Computed values

ReMo$_3$Se$_8$ (P$\bar{6}$m2) by LDA (remark: doubtful: it includes the strain energy of another functional's geometry) => ΔE$_f$ -0.6 eV/atom
YCu$_3$P (P4mm) by rSCAN => ΔE$_f$ -0.6 eV/atom
MgZr4Ag (P4/mmm) by LDA => ΔE$_f$ -0.1 eV/atom
Mg3AuN (Pm-3m) by r2SCAN => ΔE$_f$ -0.7 eV/atom